First-principles data

Zn4S2SeTe [R3m]
functional: r2SCAN
density: 5.938 g/cm³
mean distance to the nearest neighbour: 2.597 Å
lattice constant a: 3.717 Å
lattice constant c: 37.32 Å
mean distance from the Zn site to its 6 nearest neighbours: 2.655 Å